Compound, Space group, System, Method, Hole deformation potential [eV]
Ga4GeSb2Te, "I-4, No. 82", "temperature: 600, bands: hse06, carriers: holes, doping: 19", "strained cells' levels (r2SCAN, without spin-orbit coupling)", 2.0